We ran DFT (PBEsol) on rhombohedral VGaF6 [R-3] and found that its bulk modulus K is 33 GPa.